W$_3$MoS$_6$Te$_2$ (P$\bar{6}$m2), neutral Te$_{W}$ (next to 6 S), 36-site supercell / rev-vdW-DF2 / mean outward shift of the defect site's first shell of neighbours: 0.191 Å / largest shift of a host atom: 0.207 Å